First-principles data

According to LDA against the same structure, Co3O4 (Cmmm) (compare: structure) has a total energy in the local density approximation minus that of the lower structure in the attempt's report of 35 meV/atom.

According to LDA against the same structure, monoclinic lutetium tantalate (P2₁) (compare: structure) has a total energy in the local density approximation minus that of the lower structure in the attempt's report of 32 meV/atom.

According to LDA against the same structure, MgTa2O6 (P42/mnm) (compare: structure) has a total energy in the local density approximation minus that of the lower structure in the attempt's report of 3 meV/atom.